DFT results

| formula | symmetry | case | theory | remark | result |
|---|---|---|---|---|---|
| Ir2ZnAl | Fm-3m | (110) surface, 6.3 Å film | r2SCAN+SOC | doubtful | electronic density of states near the Fermi level (within about 0.2 eV) 0.654 states/eV per atom |
| Mn3Ga2Al2 | - | (100) slab, about 8 Å thick (on the ordered crystal's own axes), with In for the outermost Al | HSE06 | - | electronic density of states near the Fermi level (within about 0.2 eV) 0.429 states/eV per atom; near-E_F spin polarization -46.09 %; largest single-site spin moment (m_max) 3.824 Bohr magnetons |
| Cu3Sn(10-10) slab | No. 194 | 9.5 Å film | PBEsol | doubtful | electronic density of states near the Fermi level (within about 0.2 eV) 0.363 states/eV per atom |
| Ag2PdSn(11-20) slab | No. 187 | 9.0 Å film | LDA | - | electronic density of states near the Fermi level (within about 0.2 eV) 0.544 states/eV per atom |